Computed values

Within RPBE on rescaled r²SCAN geometries, S trapped at a vacancy in Cu (space group Fm3̄m, no. 225) (exposed to S₂ gas at 1 bar, equilibrium vacancy population, compound formation suppressed) (remark: not checked against measurements) is found to have a log₁₀ c_eq (dissolved S atoms per host atom, T = 100 °C) of -8.8, a log₁₀ c_eq (dissolved S atoms per host atom, T = 400 °C) of -6.5 and a log₁₀ c_eq (dissolved S atoms per host atom, T = 800 °C) of -5.4.